zinc-blende CdTe in F-43m by r2SCAN meta-GGA -> mh* (harmonic average over directions) 0.206 m₀, VRH shear modulus G 14.03 GPa, modulus of elasticity (Hill average) 37.73 GPa, elastic stiffness constant C11 51.71 GPa, elastic stiffness constant C12 35.04 GPa; vs experiment: hole mass 0.72 m_e, shear modulus 14.2 GPa, Young's modulus 37 GPa (zincblende), C11 53.3 GPa (single crystal, 293 K, ultrasonic), C12 36.81 GPa (zincblende, 298 K)